Within RPBE on r2SCAN geometries, Ge substituting for Mo at the (110) stacking fault in tetragonal MoSi2 (molybdenum disilicide) in I4/mmm, No. 139 (fault vector 1/4[1-11]) (remark: not checked against measurements) is found to have a ΔE_seg (site adjacent to the fault plane, nearest position, negative = segregation favored) of -0.118 eV and a segregation energy at the lowest-energy site near the fault (negative = bound) of -0.280 eV.
Within r2SCAN (VASP), B_Si at the (111) CTB in cubic Si (silicon) in Fd-3m, No. 227 (0 charge state, its own carrier present, heavy-doping regime) (remark: not checked against measurements) is found to have a ΔE_seg (site adjacent to the fault plane, nearest position, negative = segregation favored) of 0.022 eV and a segregation energy at the lowest-energy site near the fault (negative = bound) of -0.011 eV.
Ni-terminated δ-Ni2Si(100) with Pt substituted for one Si atom 0.6 Å below the surface (axis convention b < a < c) was studied in BEEF-vdW on rescaled rev-vdW-DF2 geometries (remark: the same calculation in rev-vdW-DF2 missed its lab check on pure metals), where its seg. energy (ref. like site at depth 3.5 Å, negative favors this site) equals -0.24 eV.
Within PBEsol on r2SCAN geometries, S substituting for Zr at the I2 intrinsic stacking fault on (0001) in hexagonal Zr (zirconium) in P63/mmc, No. 194 (remark: not checked against measurements; the reference site may not be converged; a lower structure may be missing; may be too low, as whole planes slid) is found to have a ΔE_seg (site adjacent to the fault plane, nearest position, negative = segregation favored) of -0.221 eV and a segregation energy at the lowest-energy site near the fault (negative = bound) of -0.370 eV.
O_P at the (111) intrinsic stacking fault in cubic GaP (gallium phosphide) in F-43m, No. 216 (q = +1) was studied in r2SCAN (VASP) (remark: not checked against measurements; uncertain by about 0.005 eV from the potential step across the fault), where its dopant segregation energy at the site closest to the fault plane, taken from the side of the polar fault with the lower dopant energy, negative values meaning segregation is favored equals -0.008 eV and its minimum segregation energy over sites near the planar fault, for the side of the polar fault on which the defect has the lower energy, negative if bound to the fault equals -0.018 eV.
Hf substituting for Ru at the I1 intrinsic stacking fault on (0001) in hexagonal Ru (ruthenium) in P63/mmc, No. 194 was studied in r²SCAN (remark: not checked against measurements), where its ΔE_seg (site adjacent to the fault plane, nearest position, negative = segregation favored) equals -0.384 eV.
Interstitial hydrogen at a (0001) single Shockley-type stacking fault, (4,2) in Zhdanov notation, in hexagonal SiC (silicon carbide) in P63mc, No. 186 (6H polytype, Zhdanov symbol read towards the Si-terminated face, charge state q = +1) was studied in PBEsol on r2SCAN geometries (remark: not checked against measurements), where its energy of segregation from the guest's lower-energy side of the polar fault to its preferred site within or next to the fault (negative when bound) equals 0.000 eV.
Ag-site Ta at the energy barrier top for 1/6[11-2] shear on (111) in cubic Ag (silver) in Fm-3m, No. 225 was studied in PBEsol on r2SCAN geometries (remark: not checked against measurements), where its ΔE_seg (site adjacent to the fault plane, nearest position, negative = segregation favored) equals 0.078 eV and its segregation energy at the lowest-energy site near the fault (negative = bound) equals 0.009 eV.
Within PBEsol on rescaled r2SCAN geometries (VASP), the Sb-on-Ge substitutional defect at the (0001)-plane I3 (T2) SF in hexagonal Ge (germanium) in P63/mmc, No. 194 (q = +1) (remark: not checked against measurements) is found to have a ΔE_seg (site adjacent to the fault plane, nearest position, negative = segregation favored) of 0.008 eV.
Te on Sb's site at the antiphase boundary on (110) in GaSb in F-43m (charge +1) was studied in r2SCAN (VASP) (remark: not checked against measurements), where its ΔE_seg (site adjacent to the fault plane, nearest position, negative = segregation favored) equals 0.232 eV and its segregation energy at the lowest-energy site near the fault (negative = bound) equals -0.024 eV.
Ge substituting for N at the I1 intrinsic stacking fault on (0001) in hexagonal GaN (gallium nitride) in P63mc, No. 186 (q = -1) was studied in PBEsol on r2SCAN geometries (remark: not checked against measurements), where its dopant segregation energy at the site closest to the fault plane, taken from the side of the polar fault with the lower dopant energy, negative values meaning segregation is favored equals -0.040 eV.
Within PBEsol on r2SCAN geometries, Be_B at the (111) CTB in cubic BN (boron nitride) in F-43m, No. 216 (rotational twin, charge state -1) (remark: not checked against measurements) is found to have a dopant segregation energy at the site closest to the fault plane, taken from the side of the polar fault with the lower dopant energy, negative values meaning segregation is favored of -0.045 eV.
Within PBEsol on r2SCAN geometries, V_As at the (111) ISF in cubic AlAs (aluminum arsenide) in F-43m, No. 216 (q = +1) (remark: not checked against measurements) is found to have a dopant segregation energy at the site closest to the fault plane, taken from the side of the polar fault with the lower dopant energy, negative values meaning segregation is favored of -0.007 eV.
Within BEEF-vdW on rescaled rev-vdW-DF2 geometries, a single Cl dopant replacing a host atom 2.2 Å under the Ti(0001) surface (Cl moves off-site on relaxation) (remark: the same calculation in rev-vdW-DF2 missed its lab check on pure metals; magnetic, but relaxed without spin; a whole plane shifted sideways, so it may depend on the slab's size; metastable, as a structure with a displaced host atom lies lower; reference state: a whole plane shifted sideways, so it may depend on the slab's size) is found to have a seg. energy (ref. like site at depth 4.5 Å, negative favors this site) of 0.00 eV.
Sb on P's site at the antiphase boundary on (110) in InP in F-43m (after sliding sideways from the ideal structure, charge 0) was studied in PBEsol on r2SCAN geometries (remark: not checked against measurements; the reference site may not be converged), where its ΔE_seg (site adjacent to the fault plane, nearest position, negative = segregation favored) equals -0.138 eV.
Si-terminated CoSi2(111) with one Si atom in the surface plane replaced by B was studied in r2SCAN+rVV10 on rescaled rev-vdW-DF2 geometries (remark: the same calculation in rev-vdW-DF2 missed its lab check on pure metals; the thin clean slab is slightly more stable with its upper planes slid; reference state: a whole plane shifted sideways, so it may depend on the slab's size), where its seg. energy (ref. like site at depth 6.1 Å, negative favors this site) equals -0.31 eV.
Within RPBE on r2SCAN geometries, Pt on Ni's site at the antiphase boundary on (112) in NiAl in Pm-3m (with a shift of 1/2[11-1]) (remark: not checked against measurements) is found to have a ΔE_seg (site adjacent to the fault plane, nearest position, negative = segregation favored) of -0.303 eV.
Cu-site W at the energy barrier top for 1/2[1-10] shear on (110) in cubic Cu (copper) in Fm-3m, No. 225 was studied in PBEsol on r2SCAN geometries (remark: not checked against measurements), where its ΔE_seg (site adjacent to the fault plane, nearest position, negative = segregation favored) equals 0.168 eV and its segregation energy at the lowest-energy site near the fault (negative = bound) equals -0.087 eV.
Within HSE06 on r2SCAN geometries (VASP), Sn_As at the (111) CTB in cubic BAs (boron arsenide) in F-43m, No. 216 (rotational twin, charge state -1) (remark: not checked against measurements; uncertain by about 0.005 eV from the potential step across the fault) is found to have a dopant segregation energy at the site closest to the fault plane, taken from the side of the polar fault with the lower dopant energy, negative values meaning segregation is favored of -0.085 eV.
Within PBEsol on r2SCAN geometries, Ga substituting for Al at the (110) antiphase boundary in cubic RhAl (rhodium aluminide) in Pm-3m, No. 221 (1/2[1-11] translation, with the structure then moved off ideal parallel to the fault plane) (remark: not checked against measurements) is found to have a ΔE_seg (site adjacent to the fault plane, nearest position, negative = segregation favored) of -0.213 eV.
Within BEEF-vdW on rescaled rev-vdW-DF2 geometries, Ag substituting for one Si atom in the top layer of the Co/Si-terminated CoSi(100) surface (remark: the same calculation in rev-vdW-DF2 missed its lab check on pure metals) is found to have a seg. energy (ref. like site at depth 4.4 Å, negative favors this site) of -1.52 eV.
Within PBEsol on rescaled r2SCAN geometries (VASP), interstitial nitrogen at an intrinsic stacking fault on the (111) plane of cubic Au (gold) in Fm-3m, No. 225 (remark: not checked against measurements) is found to have an E_seg at the most favorable fault site, negative for attraction to the fault of -0.045 eV.
Pd_Ti at the (111) CTB with a cation twin plane in cubic TiN (titanium nitride) in Fm-3m, No. 225 was studied in RPBE on r2SCAN geometries (remark: not checked against measurements; the reference site may not be converged; a lower structure may be missing), where its ΔE_seg (site adjacent to the fault plane, nearest position, negative = segregation favored) equals -0.343 eV.
S in place of one Si atom in the top plane of the Si-terminated MnP-type RhSi(011) surface (axis convention b < a < c) was studied in r2SCAN+rVV10 on rescaled rev-vdW-DF2 geometries (remark: the same calculation in rev-vdW-DF2 missed its lab check on pure metals; reference state: run without spin, though it may be magnetic), where its seg. energy (ref. like site at depth 4.2 Å, negative favors this site) equals -1.43 eV.